Simulation summary

In experiments on SnO2 (phase not stated), the band gap is 3.5 eV (approximate value, undoped n-type). At the DFT-HSE06 level, SnO$_{2}$ (P3$_{2}$21, no. 154) shows a theoretical band gap E$_{g}$ of 3.33 eV.
According to vdW-DF-cx, Ti$_{4}$Fe (I4/m, no. 87) has a density of states within about 0.2 eV of the Fermi energy of 1.302 states/eV per atom.
According to HSEsol, MgTiTeO$_{6}$ (P312, no. 149) (remark: without LO-TO splitting) has a top zone-centre optical mode of 725 cm^-1.
At the BEEF-vdW level, Cd$_{3}$Pt$_{4}$In (I4/mmm, no. 139) shows an enthalpy of formation of -0.35 eV/atom.